Simulation summary

| Crystal | Symmetry | Case | Functional | Remark | Result |
|---|---|---|---|---|---|
| β-gallia | C2/m | Pb incorporated on the Ga sublattice, Ga site surrounded by 6 O atoms averaging 2.00 Å away, m_tot(q = 0) = 1 μB, m_tot(q = -1) = 0 μB | HSE06 hybrid DFT | one charge is never the lowest (negative U) | acceptor ionization energy (0/1−) 3.33 eV; (0/1−) acceptor level below the conduction band 0.87 eV |
| alpha-Al2O3 | R-3c | Zr on Al's site next to interstitial H, in its lowest form at each charge | r2SCAN meta-GGA | the pair may not be bound; not checked against measurements | (2+/0) transition level above the valence band 3.36 eV; pressure derivative of the (+2/0) level position above the valence-band maximum -11 meV/GPa; ∂(E_CBM − ε(+2/0))/∂P 61 meV/GPa |
| wurtzite AlN | P63mc | Be on Al's site next to a vacancy of N, in its lowest form at each charge | DD-r2SCAN | not checked against measurements | (2+/1+) double donor level above the valence band 1.97 eV; pressure derivative of the (+2/+1) level position above the valence-band maximum -26 meV/GPa; ∂(E_CBM − ε(+2/+1))/∂P 70 meV/GPa |
| cubic yttrium(III) oxide | Ia3̄ | Co at an interstitial site | r2SCAN with HSE06 band edges | a lower state may be missing; less sure for a partly filled d or f shell; an unsure finite-size correction; the carriers may be the host's own; a charge may not be stable; the host's gap may be too narrow | (4+/3+) transition level above the valence band 0.32 eV; (4+/3+) transition level below the conduction band 5.33 eV |